Computed values

crystal, space group, method, energy gain from the polar distortion [meV per atom], barrier height ΔE for switching the polarization from +P to −P [meV per atom]
K₂TiO₂F₂, Fmm2, "r2SCAN+rVV10, an upper bound", 4.9, 4.9
thallic chloride (TlCl₃), C2/m, "r2SCAN+rVV10, an upper bound", 0.0, 0.0
WO3, R3c, DFT (r2SCAN), 25.7, 25.7
ZnFe₂GeO₆, R3, r2SCAN+U, 84.4, 143.3
caesium lead fluoride (CsPbF₃), R3c, DFT (r2SCAN), 4.8, 4.8
beta-gallium oxide hydroxide, -, r2SCAN+rVV10, 12.9, 12.9
Na-Ba-Bi compound NaBaBi, P6̄2m, "r2SCAN+rVV10, an upper bound", 0.0, 0.0
cesium beryllium chloride (CsBeCl₃), Amm2, r2SCAN+rVV10, 291.5, 291.5
KH₃TeO₄, Pna2₁, "r2SCAN+rVV10, an upper bound", 11.5, 14.8
Pb₃I₄Br₂, R3̄m, rev-vdW-DF2, 0.0, 0.0
rubidium tantalum vanadium oxide (Rb₃Ta₃V₂O₁₄), P31m, "r2SCAN, an upper bound", 47.1, 47.1
CsGeF₃, R3m, "r2SCAN, an upper bound", 180.3, 180.3
HF·H₂O, P3, r2SCAN+rVV10, 17.3, 17.3
strontium niobium oxynitride (SrNbO₂N), I4cm, DFT (r2SCAN), 41.7, 41.7
TiO(OH)2, Amm2, r2SCAN+D4, 45.6, 45.6
GeF3, P21, "r2SCAN, an upper bound", 14.7, 14.7